Calculated properties

VGeSn in No. 43, (010)-oriented surface, 11.2-Å-thick slab by DFT (PBE) -> work function φ 4.24 eV
CuSe in No. 129, neutral V_{Se}, Se-rich case, periodic cell with 32 atoms by optB88-vdW (remark: doubtful: it includes the strain energy of another functional's geometry) -> formation energy 1.52 eV
InBi, (100) slab, thickness ≈ 7 Å, Sb substituted for the outermost Bi by optB88-vdW -> electronic DOS in a window of about ±0.2 eV centered on the Fermi energy 0.586 states/eV per atom
TaN in P-62m, O substituting for N, 1 in 18 by DFT (PBEsol) -> substitutional energy -0.51 eV
W2As3 in No. 12, neutral V_{W} (6-fold site), simulation box of 30 atoms by DFT (PBEsol) -> electronic DOS in a window of about ±0.4 eV centered on the Fermi energy 0.408 states/eV per atom
TiPt2Te2Se4, two-dimensional (2D) nanosheet by DFT (PBEsol) (remark: doubtful) -> ionization potential (IP) 4.57 eV
HfWFe2 in No. 123, (110)-oriented surface, 6.4-Å-thick slab by DFT (PBEsol) -> magnetization M 0.10 μB/atom
C3Si2 in No. 160, neutral V_{C} (site 3 of 6), Si-rich case, periodic cell with 40 atoms by r2SCAN meta-GGA (remark: doubtful: it includes the strain energy of another functional's geometry) -> formation energy 1.49 eV
Ta5NbN3 in No. 8, neutral Ta_{i}, simulation box of 27 atoms by DFT-LDA -> electronic DOS in a window of about ±0.4 eV centered on the Fermi energy 0.433 states/eV per atom
Si2GeSn in No. 115, As_{Sn}, 1 out of 8 by SevenNet-0 (machine-learned potential) -> substitutional energy -0.35 eV
TiNbRu2 in No. 225 by r2SCAN meta-GGA -> average vF 3.386 10⁵ m/s
Ba2Sr2Zr2SnPbO12 in No. 115 by MACE-MPA-0 (machine-learned potential) -> E_form -2.72 eV atom⁻¹
Cd5ZnS3Se3 in No. 156, neutral V_{Se} (site 2 of 3), simulation box of 48 atoms by r2SCAN+D4 -> computed largest Eg near the Fermi energy 1.289 eV, computed electronic gap between occupied and empty levels 1.289 eV
TbYAl8 in No. 44 by r2SCAN meta-GGA (remark: doubtful) -> electronic DOS in a window of about ±0.4 eV centered on the Fermi energy 0.523 states/eV per atom, spin polarization near the Fermi level -47.92 %
CdInAlO4 in No. 160, (11-20)-oriented surface, 8.4-Å-thick slab by DFT (PBE) -> surface energy per unit area 0.76 J/m2
Co, (111) slab, thickness ≈ 8 Å, Rh substituted for the outermost Co by PBE+rVV10L -> electronic DOS in a window of about ±0.2 eV centered on the Fermi energy 1.469 states/eV per atom, spin polarization near the Fermi level -35.52 %, largest single-site spin moment (m_max) 1.817 Bohr magnetons
Al3PAs2 in No. 156, neutral P_{Al} (next to 1 As and 3 P), +1.2% biaxial strain in the (0001) plane (cubic {111}), 24-atom supercell by LAK (remark: doubtful) -> computed largest Eg near the Fermi energy 0.303 eV
LaTiGe2 in No. 63 by DFT (PBEsol) -> average volume per atom 21.0 Å^3/atom
In2GaAlSb4 in No. 156 by DFT (PBEsol) (remark: without LO-TO splitting) -> ω_max(Γ) 309 cm-1
ScPO4 in No. 82, (100)-oriented surface, 14.3-Å-thick slab by DFT (PBE) -> mean nearest-neighbor separation 1.606 Å, separation of the film's two opposite outermost atomic planes 13.86 Å, min. internuclear distance 1.476 Å
Sn in No. 206 by rSCAN -> electronic DOS in a window of about ±0.4 eV centered on the Fermi energy 0.239 states/eV per atom
Ga2S2Te in I41md, Zn substituting for Ga, 1 in 12 by DFT (PBEsol) -> substitutional energy 0.94 eV
Li2GaPTe, (110) slab, approximately 10 Å thick, indexed in the ordered unit cell, with Cu on the outermost Li sites by DFT (PBE) -> electronic DOS in a window of about ±0.2 eV centered on the Fermi energy 0.289 states/eV per atom
BaTe, (110) slab, ~10 Å thick by DFT-LDA -> ionization potential (IP) 4.23 eV